Computed values

crystal & space group & functional & shear modulus (Hill average) [GPa] & Young's modulus (Hill average) [GPa] & Poisson's ratio (Hill average) & longitudinal speed of sound in a polycrystal [km/s] & transverse speed of sound in a polycrystal [km/s] & elastic Debye temperature [K] \\
\hline
FeTeS & Pmn2$_1$, #31 & PET-OMat-S (machine-learned potential) & 76.60 & 186.3 & 0.216 & 5.552 & 3.342 & 424.7 \\